DFT results

Sc<sub>4</sub>NiPdCu<sub>2</sub> (R-3m, rhombohedral) by r²SCAN (remark: metallic, and in good metals electrons carry most of the heat) -> B/G 2.68, longitudinal wave velocity 5.26 km/s, v<sub>t</sub> 2.63 km/s, Debye sound velocity v<sub>D</sub> 2.95 km/s, Debye characteristic temperature 342 K, lower limit of lattice thermal conductivity 0.89 W/(m·K)
CaV<sub>2</sub>(P<sub>2</sub>O<sub>7</sub>)<sub>2</sub> (P-1, triclinic) by r2SCAN+U -> B/G 1.67, longitudinal wave velocity 6.74 km/s, v<sub>t</sub> 3.89 km/s, Debye sound velocity v<sub>D</sub> 4.32 km/s, Debye characteristic temperature 561 K, lower limit of lattice thermal conductivity 1.5 W/(m·K)